r2SCAN gives a Ga atom (bonded to 4 O at 1.82 to 1.84 Å) in InGaZnO₄ in a low-density amorphous state at 4.75 g/cm³ (defect-free, quenched sample 3) (remark: such values missed their lab check; a learned potential made the glass) a ⁷¹Ga quadrupolar coupling constant C_Q of -9.5 MHz and an EFG asymmetry parameter η of 0.70. LC-ωPBE-D3(BJ)/SMD//B3LYP-D4 with no outer waters gives the aqueous complexation reaction [CoCl(H₂O)₅]⁺ + Cl⁻ = [CoCl₂(H₂O)₄]⁰ + H₂O (remark: the same calculation in ωB97M-V/SMD missed its lab check; the method's mean absolute error on like measurements is 8.8 log units) a log K for binding at 25 °C of 6.9. transition-state theory on HSE06-D3(BJ)//r2SCAN+rVV10 gives the reaction O-H* + SiMe3(OMe) → O-SiMe2(OMe)* + CH4 (first ligand exchange) on α-cristobalite SiO₂(101) with 4.9 Q3 silanols (single Si-OH) per nm² (1.63 nm² cell) (remark: r2SCAN+rVV10 missed its lab check on barriers) a log10[k(100 °C)/s⁻¹], starting from the adsorbed state of -14.2, a log10[k(200 °C)/s⁻¹], starting from the adsorbed state of -8.7, a log10[k(300 °C)/s⁻¹], starting from the adsorbed state of -5.2 and a log10[k(400 °C)/s⁻¹], starting from the adsorbed state of -2.7. r2SCAN-D4//ωB97X-D3(BJ) gives gaseous Fe(CO)3(N2) (name: tricarbonyl(dinitrogen)iron) (remark: not checked against measurements; a ground state's spin is unsure) an IE_ad of 7.88 eV. HSE06 on r2SCAN geometries predicts that an In atom (with a share of the trapped electrons; neighbours O at 2.06, 2.15 and 2.16 Å; nearest metal In at 2.87 Å; 1.28 Å from the defect) at an O vacancy holding one H (charge -1; as H on metal; the missing O was bonded to 2 In and 2 Zn; nearest metals In at 1.3 Å, In at 1.7 Å, In at 2.8 Å, Zn at 3.8 Å and Ga at 3.8 Å) in amorphous phase of In-Ga-Zn-O with 3:1:2 cation stoichiometry (remark: such values missed their lab check, which had only other elements; a learned potential made the glass; metals trap two of the electrons, and in HSE06 such forms are almost never as stable as charge +1) has a C_Q(¹¹⁵In) of 398 MHz and an EFG asymmetry parameter η of 0.53. transition-state theory on optB88-vdW//r2SCAN+rVV10 predicts that (benzene)(1,3-cyclohexadiene)ruthenium adsorbed on a full inhibitor layer of aniline (bound by aniline → C6H6N* + ½ H2; 1.9 per nm²), less one molecule per cell, on bare Ru(0001) (1.57 nm² cell) (remark: not checked against measurements; with estimated vibrations) has an Arrhenius parameter E_a of molecular desorption at 250 °C of 2.47 eV, a common logarithm of k_des in s⁻¹ for the molecularly adsorbed species leaving intact at 150 °C of -11.3, a common logarithm of k_des in s⁻¹ for the molecularly adsorbed species leaving intact at 250 °C of -5.7 and a common logarithm of k_des in s⁻¹ for the molecularly adsorbed species leaving intact at 350 °C of -1.9. r2SCAN + T-matrix and Boltzmann transport gives a S atom occupying a C lattice site in 4H-SiC (4H polytype, hexagonal (h) C site, charge +2, no free-carrier scattering, 1e20 defects/cm³, averaged over directions) (remark: this method missed its lab check on dopants that give free carriers; the defect's scattering is probably a little low) a loss of lattice thermal conductivity (LTC) at room temperature of 34 % and an added lattice thermal resistivity Δ(1/κ_L) at room temperature of 1.2 m K/kW. r2SCAN predicts that an As–H defect pair (As_C–Hᵢ) in C (space group Fd3̄m, no. 227) (charge 0, C3v symmetry, atom: the defect's H, with 1 As and 3 C as neighbours) has an Einstein frequency along the stiffest axis (all other atoms fixed) of 2798 1/cm, a single-atom vibrational frequency along the axis of intermediate stiffness with all other atoms frozen of 1841 1/cm and a single-atom vibrational frequency in the softest direction with all other atoms frozen of 1830 1/cm. a collision-limit estimate on ωB97M(2)//PBE0-D3(BJ) predicts that the gas-phase reaction ZnH(OiPr) → Zn(OiPr) + H (remark: not checked against measurements) has an upper bound on log10(k∞/s⁻¹) at 200 °C of -21.0, an upper bound on log10(k∞/s⁻¹) at 300 °C of -14.5 and an upper bound on log10(k∞/s⁻¹) at 400 °C of -9.8. r2SCAN+rVV10//rev-vdW-DF2 gives the reaction 2 MoOF4(g) + 3/4 Si2H6(g) → Mo(s) + MoO2F2(g) + 3/2 SiF4(g) + 9/4 H2(g) (remark: this method missed its lab check, putting depositions too far uphill) a ΔE_rxn (electronic) of -6.14 eV, a Gibbs free energy of reaction at 200 °C and 1 bar partial pressure of each gas of -7.14 eV, a Gibbs free energy of reaction at 300 °C and 1 bar partial pressure of each gas of -7.33 eV and a Gibbs free energy of reaction at 400 °C and 1 bar partial pressure of each gas of -7.53 eV. HSE06 gives a Si vacancy near the interface of HfO2/SiO2 on Si0.75Ge0.25(001) strained to Si (7.3 Å into the Si0.75Ge0.25 from interface 1, the upper (001) face of Si0.75Ge0.25 against SiO2, at a site bonded to 2 Ge + 2 Si) (remark: one site in one model) a net magnetic moment (spin only) in charge state +1 of 1 μB, a closest Ge–Ge distance across the vacancy at charge +1 of 3.16 angstrom and a highest Hirshfeld atomic spin density, on Si, q = +1 of 0.48 μB. optB88-vdW//r2SCAN+rVV10 gives tetrakis(tert-butoxo)hafnium adsorbed on a full inhibitor layer of acetylacetone (enol) (bound by Hacac → C5H7O2* + ½ H2; 2.7 per nm²) on W(110) (clean surface) (1.48 nm² cell) (remark: not checked against measurements) a molecular adsorption energy, E(surface + molecule) − E(surface) − E(molecule) of -1.13 eV. scalar-relativistic r2SCAN predicts that a two-atom system of uncharged F and Rh in free space (lowest electronic state found, spin-unrestricted) has a ⟨S²⟩ value at R = 0.5 Å of 2.10, a ⟨S²⟩ value at R = 0.6 Å of 2.08, a ⟨S²⟩ value at R = 0.7 Å of 2.05, a ⟨S²⟩ value at R = 0.8 Å of 2.01, a ⟨S²⟩ value at R = 0.9 Å of 2.00 and a ⟨S²⟩ value at R = 1 Å of 2.01. LAK on r2SCAN geometries predicts that an O atom (bonded to 3 In; 2.96 Å from the defect) at an O vacancy holding two H (charge 0; as two H on metals; the missing O was bonded to 3 In and 1 Zn; nearest metals In at 2.1 Å, In at 2.1 Å, In at 2.1 Å, In at 3.3 Å and In at 3.8 Å) in amorphous phase of In-Ga-Zn-O with 4:1:1 cation stoichiometry (remark: such values missed their lab check; a learned potential made the glass; includes a lasting rearrangement of the glass) has a ¹⁷O C_Q of 3.98 MHz. rev-vdW-DF2 predicts that SiH₄ on clean Ti(0001) (coverage 0.84 per nm², reacted: split into SiH (on Ti) and 3 × H (on Ti), 3 Si-H bonds opened) (remark: the same calculation in r2SCAN+rVV10 missed its lab check; the program warned about an electronic state) has a reactive adsorption energy E_ads vs. gas-phase adsorbate (more negative = stronger binding) of -4.42 eV. r2SCAN+rVV10 predicts that Yb-doped m-Hf₀.₅Zr₀.₅O₂ (P21/c), 12.5 cat% Yb, with 3.12% compensating O vacancies (stress-free, one quasi-random Hf14Zr14Yb4O62 cell) has an effective coordination number of Yb of 6.5, a mean bond length around Yb of 2.232 angstrom, an effective coordination number of Hf of 6.5, a mean bond length around Hf of 2.118 angstrom, an effective coordination number of Zr of 6.6 and a mean bond length around Zr of 2.137 angstrom.